compound & space group & case & functional & configurational energy (P3m1 ordering taken as zero) [meV per atom] \\
\hline
W2SSe3 & P-3m1 & P-3m1 order with 20% unlike pairs & rev-vdW-DF2 & 1.028 \\
Mo1 S1 Se1 & P6$_{3}$mc, #186 & - & PET-OMAD-S+D3(BJ) (machine-learned potential) & -3.424 \\